First-principles data

DFT (r2SCAN) run on WNiPt14 [P4/mmm] finished: Ni spin moment magnitude (with SOC) = 1.10 μB
r2SCAN+rVV10 run on CsLuGeS3 [P21/m, No. 11] finished: first-neighbor distance r(Ge–S) = 2.30 Å, first-neighbor distance r(Lu–S) = 2.63 Å, first-neighbor distance r(Cs–S) = 3.47 Å
DFT (r2SCAN) run on Hf2ZrPd4P4 [Pm, No. 6] finished: ρ × λ (worst axis) = 204 ×10⁻¹⁶ Ω m²
r2SCAN+U+rVV10 run on Na3Tl3VCl8 [R-3m] finished: electron effective mass mn* (density of states) = 0.56 m0, Nc at 300 K = 1e+19 per cm³, energy separation to the next conduction band of the same spin = 0.53 eV, energy offset to the CBM of the other spin channel = 0.01 eV, hole mass = 6.8 m0, hole density-of-states effective mass = 11 m0
r2SCAN+rVV10 run on C20H18O [P-1, No. 2] finished: E_above_hull = 147 meV/atom, atomization energy per atom = 5.17 eV atom⁻¹, crystal density = 1.35 g cm⁻³
DFT (r2SCAN) run on Ca2IrO4 [P-62m, No. 189] finished: formation energy from the elements = -2.24 eV atom⁻¹
r2SCAN shifted to the HSE06 gap run on Pu2P3N7 [P21212, No. 18] finished: static refractive index n(0) = 2.29, clamped-ion dielectric permittivity ε(∞) = 5.24, n at 589 nm = 2.40, birefringence Δn at long wavelengths = 0.091, birefringence at 589 nm = 0.139, Vd = 10
DFT (r2SCAN) run on Ca2CeS4 [Pbam, No. 55] finished: formation energy from the elements = -2.23 eV atom⁻¹